DFT results

| crystal | space group | case | functional | result |
|---|---|---|---|---|
| InGaSeTe | R3m | neutral Te vacancy (V_Te), biaxial ε_∥ = +1%, (0001) plane in the ordered lattice's basis, cell size 28 atoms, μ_i at pure-element values | PBE+D3(BJ) | E_form 1.0 eV |
| Mg2SnSiN4 | I-4 | (100) facet, slab thickness = 4.7 Å | DFT-PBE | specific surface energy 1.5 J m⁻² |